First-principles data

Crystal & Symmetry & System & Method & Remark & Result & measured \\
\hline
9R-BaSiO$_3$ & - & - & hybrid DFT (HSE06) & - & elastic constant C33 424.4 GPa; elastic constant C44 74.76 GPa; Poisson's ratio (Hill average) 0.236; longitudinal speed of sound in a polycrystal 6.733 km/s; transverse speed of sound in a polycrystal 3.958 km/s; elastic Debye temperature 574.4 K & - \\
wurtzite CdO & P6$_3$mc & wurtzite starting geometry & DFT (r2SCAN) & - & elastic constant C33 94.21 GPa; elastic constant C44 19.02 GPa; Poisson's ratio (Hill average) 0.427; longitudinal speed of sound in a polycrystal 4.336 km/s; transverse speed of sound in a polycrystal 1.548 km/s; elastic Debye temperature 205.7 K & CdO (Fm-3m): Debye temperature 450 K \\
LiAgAl$_2$Se$_4$ (lithium silver aluminum selenide) & I-4 & same cell size and shape as LiAgGa$_2$Se$_4$ & DFT-PBEsol & - & elastic constant C33 60.37 GPa; elastic constant C44 25.05 GPa; Poisson's ratio (Hill average) 0.330; longitudinal speed of sound in a polycrystal 4.090 km/s; transverse speed of sound in a polycrystal 2.061 km/s; elastic Debye temperature 239.8 K & - \\
intermetallic Co$_2$Pt$_2$Ni$_3$Al$_7$ & P4/mmm & same cell size and shape as Ir$_2$Pt$_2$Ni$_3$Al$_7$ & DFT (r2SCAN) & - & elastic constant C33 175.4 GPa; elastic constant C44 100.6 GPa; Poisson's ratio (Hill average) 0.330; longitudinal speed of sound in a polycrystal 5.364 km/s; transverse speed of sound in a polycrystal 2.705 km/s; elastic Debye temperature 383.9 K & - \\
Ni$_4$BGe & P4/mmm & same cell size and shape as Ni$_4$BSi & DFT-PBEsol & - & elastic constant C33 322.2 GPa; elastic constant C44 37.95 GPa; Poisson's ratio (Hill average) 0.392; longitudinal speed of sound in a polycrystal 6.247 km/s; transverse speed of sound in a polycrystal 2.632 km/s; elastic Debye temperature 403.0 K & - \\
BaSrSbBr & R3m & same cell size and shape as BaSrSbI & DFT-PBEsol & - & elastic constant C33 23.09 GPa; elastic constant C44 5.46 GPa; Poisson's ratio (Hill average) 0.318; longitudinal speed of sound in a polycrystal 2.425 km/s; transverse speed of sound in a polycrystal 1.252 km/s; elastic Debye temperature 121.0 K & - \\
NbSSe & R3m & - & rVV10 & - & elastic constant C33 51.18 GPa; elastic constant C44 7.42 GPa; Poisson's ratio (Hill average) 0.296 & - \\
In$_2$GaBP$_4$ & I-42m & same cell size and shape as In$_2$GaBAs$_4$ & DFT-PBEsol & - & elastic constant C33 98.11 GPa; elastic constant C44 50.60 GPa; Poisson's ratio (Hill average) 0.159; longitudinal speed of sound in a polycrystal 5.076 km/s; transverse speed of sound in a polycrystal 3.232 km/s; elastic Debye temperature 374.6 K & - \\
CdAl$_2$Te$_4$ (cadmium aluminum telluride) & P-42m & same cell size and shape as ZnAl$_2$Te$_4$ & hybrid DFT (HSE06) & - & elastic constant C33 53.15 GPa; elastic constant C44 22.84 GPa; Poisson's ratio (Hill average) 0.306; longitudinal speed of sound in a polycrystal 3.602 km/s; transverse speed of sound in a polycrystal 1.903 km/s; elastic Debye temperature 202.1 K & - \\
MgPbSnSe$_3$ (magnesium lead tin selenide) & P3m1 & same cell size and shape as MgPbSnS$_3$ & DFT (r2SCAN) & - & elastic constant C33 125.1 GPa; elastic constant C44 63.38 GPa; Poisson's ratio (Hill average) 0.317; longitudinal speed of sound in a polycrystal 4.457 km/s; transverse speed of sound in a polycrystal 2.306 km/s; elastic Debye temperature 270.3 K & - \\
LaTiNbO$_6$ (lanthanum titanium niobium oxide) & P-31c & - & DFT (r2SCAN) & - & elastic constant C33 170.5 GPa; elastic constant C44 53.06 GPa; Poisson's ratio (Hill average) 0.333; longitudinal speed of sound in a polycrystal 6.587 km/s; transverse speed of sound in a polycrystal 3.298 km/s; elastic Debye temperature 462.4 K & - \\
MgZrPd2 & P63/mmc & - & DFT-PBEsol & - & elastic constant C33 223.6 GPa; elastic constant C44 32.85 GPa; Poisson's ratio (Hill average) 0.359; longitudinal speed of sound in a polycrystal 4.898 km/s; transverse speed of sound in a polycrystal 2.297 km/s; elastic Debye temperature 296.4 K & - \\
intermetallic Mg$_4$Pt$_2$PdAg & R-3m & - & DFT-PBEsol & - & elastic constant C33 202.4 GPa; elastic constant C44 26.38 GPa; Poisson's ratio (Hill average) 0.380; longitudinal speed of sound in a polycrystal 3.999 km/s; transverse speed of sound in a polycrystal 1.758 km/s; elastic Debye temperature 235.0 K & - \\
Hf$_2$TiS$_6$ (hafnium titanium sulfide) & P-31m & - & optPBE-vdW & - & elastic constant C33 32.21 GPa; elastic constant C44 7.94 GPa; Poisson's ratio (Hill average) 0.228 & - \\
MgAuSb (magnesium gold antimonide) & P6$_3$mc & - & DFT-PBEsol & - & elastic constant C33 109.6 GPa; elastic constant C44 10.92 GPa; Poisson's ratio (Hill average) 0.387; longitudinal speed of sound in a polycrystal 3.276 km/s; transverse speed of sound in a polycrystal 1.406 km/s; elastic Debye temperature 168.2 K & - \\
Ba$_2$HfO$_4$ (barium hafnium oxide) & I4/mmm & - & hybrid DFT (HSE06) & - & elastic constant C33 197.8 GPa; elastic constant C44 48.49 GPa; Poisson's ratio (Hill average) 0.275; longitudinal speed of sound in a polycrystal 5.248 km/s; transverse speed of sound in a polycrystal 2.926 km/s; elastic Debye temperature 379.8 K & - \\
intermetallic LaCoIn$_6$ & P4/mmm & - & BEEF-vdW & - & elastic constant C33 72.62 GPa; elastic constant C44 26.76 GPa; Poisson's ratio (Hill average) 0.286; longitudinal speed of sound in a polycrystal 3.457 km/s; transverse speed of sound in a polycrystal 1.892 km/s; elastic Debye temperature 213.2 K & - \\
Fr3HCl2 & P-3m1 & - & hybrid DFT (HSE06) & - & elastic constant C33 16.74 GPa; elastic constant C44 8.11 GPa; Poisson's ratio (Hill average) 0.274; longitudinal speed of sound in a polycrystal 1.947 km/s; transverse speed of sound in a polycrystal 1.086 km/s; elastic Debye temperature 102.9 K & - \\
IrPd$_5$Si$_3$ (iridium palladium silicide) & I-4m2 & - & DFT-PBEsol & - & elastic constant C33 318.6 GPa; elastic constant C44 52.58 GPa; Poisson's ratio (Hill average) 0.356; longitudinal speed of sound in a polycrystal 5.297 km/s; transverse speed of sound in a polycrystal 2.506 km/s; elastic Debye temperature 340.9 K & - \\
CuNb2Sb3 & P-4m2 & - & hybrid DFT (HSE06) & - & elastic constant C33 253.5 GPa; elastic constant C44 89.24 GPa; Poisson's ratio (Hill average) 0.244; longitudinal speed of sound in a polycrystal 5.295 km/s; transverse speed of sound in a polycrystal 3.080 km/s; elastic Debye temperature 377.7 K & - \\
TiSn$_2$O$_6$ (titanium tin oxide) & P-31m & - & DFT-PBEsol & - & elastic constant C33 247.4 GPa; elastic constant C44 137.6 GPa; Poisson's ratio (Hill average) 0.276; longitudinal speed of sound in a polycrystal 7.429 km/s; transverse speed of sound in a polycrystal 4.135 km/s; elastic Debye temperature 610.8 K & - \\
Y$_5$As (yttrium arsenide) & R-3m & - & DFT-PBEsol & - & elastic constant C33 78.56 GPa; elastic constant C44 22.21 GPa; Poisson's ratio (Hill average) 0.276; longitudinal speed of sound in a polycrystal 3.965 km/s; transverse speed of sound in a polycrystal 2.206 km/s; elastic Debye temperature 235.3 K & - \\
intermetallic Ba2SnBi5 & I4mm & on the lattice of Ba2AlBi5 & DFT-PBEsol & - & elastic constant C33 45.19 GPa; elastic constant C44 23.24 GPa; Poisson's ratio (Hill average) 0.292; longitudinal speed of sound in a polycrystal 2.627 km/s; transverse speed of sound in a polycrystal 1.424 km/s; elastic Debye temperature 149.0 K & - \\
intermetallic IrRhNi$_4$Al$_6$ & I4mm & - & DFT-PBEsol & - & elastic constant C33 250.3 GPa; elastic constant C44 129.1 GPa; Poisson's ratio (Hill average) 0.322; longitudinal speed of sound in a polycrystal 6.127 km/s; transverse speed of sound in a polycrystal 3.141 km/s; elastic Debye temperature 453.3 K & - \\
Hg2Zn4SeTe5 & P3m1 & - & DFT (r2SCAN) & - & elastic constant C33 91.64 GPa; elastic constant C44 17.13 GPa; Poisson's ratio (Hill average) 0.316; longitudinal speed of sound in a polycrystal 3.375 km/s; transverse speed of sound in a polycrystal 1.752 km/s; elastic Debye temperature 188.6 K & - \\
ZrTeSe & P-3m1 & same cell size and shape as PdTeSe & rVV10 & - & elastic constant C33 164.8 GPa; elastic constant C44 68.58 GPa; Poisson's ratio (Hill average) 0.376 & - \\
LiYbMn$_2$P$_2$ (lithium ytterbium manganese phosphide) & P-3m1 & - & DFT-PBEsol & not the ground state; doubtful & elastic constant C33 202.3 GPa; elastic constant C44 90.89 GPa; Poisson's ratio (Hill average) 0.229; longitudinal speed of sound in a polycrystal 5.701 km/s; transverse speed of sound in a polycrystal 3.378 km/s; elastic Debye temperature 469.6 K & - \\
Rb2CaSnTe4 & I-42m & - & DFT-PBEsol & - & elastic constant C33 43.48 GPa; elastic constant C44 5.91 GPa; Poisson's ratio (Hill average) 0.303; longitudinal speed of sound in a polycrystal 2.376 km/s; transverse speed of sound in a polycrystal 1.264 km/s; elastic Debye temperature 126.7 K & - \\
CsYbS$_2$ (cesium ytterbium sulfide) & P6$_3$/mmc & - & hybrid DFT (HSE06) & - & elastic constant C33 93.95 GPa; elastic constant C44 24.55 GPa; Poisson's ratio (Hill average) 0.247; longitudinal speed of sound in a polycrystal 3.902 km/s; transverse speed of sound in a polycrystal 2.262 km/s; elastic Debye temperature 246.7 K & - \\
intermetallic Mg$_5$RhZn & P4/mmm & - & AM05 & - & elastic constant C33 73.06 GPa; elastic constant C44 36.62 GPa; Poisson's ratio (Hill average) 0.287; longitudinal speed of sound in a polycrystal 5.205 km/s; transverse speed of sound in a polycrystal 2.846 km/s; elastic Debye temperature 350.4 K & - \\
Pb$_2$Cd$_3$SnS$_6$ (lead cadmium tin sulfide) & P3m1 & - & DFT-PBEsol & - & elastic constant C33 104.3 GPa; elastic constant C44 39.24 GPa; Poisson's ratio (Hill average) 0.309; longitudinal speed of sound in a polycrystal 4.130 km/s; transverse speed of sound in a polycrystal 2.171 km/s; elastic Debye temperature 257.0 K & - \\
ordered In$_{0.75}$Ga$_{0.25}$N & I-42m & - & DFT (r2SCAN) & - & elastic constant C33 197.9 GPa; elastic constant C44 98.34 GPa; Poisson's ratio (Hill average) 0.310; Vickers hardness (empirical estimate) 9.934 GPa; longitudinal speed of sound in a polycrystal 5.952 km/s; transverse speed of sound in a polycrystal 3.125 km/s & - \\